Computed values

Task: estimate the r²SCAN result for SrV3O8 [Cm].
Answer: E_form -2.69 eV atom⁻¹

Task: estimate the r²SCAN result for Y3Sc2Sb3 [P6_3/mcm].
Answer: E_form -1.07 eV atom⁻¹

Q: What does r2SCAN+rVV10 give for BaIn2P2 [P21/m]?
A: The E_form is -0.77 eV atom⁻¹.

Q: What does r²SCAN give for Fe5AlSi4 [P2_12_12_1]?
A: The E_form is -0.26 eV atom⁻¹.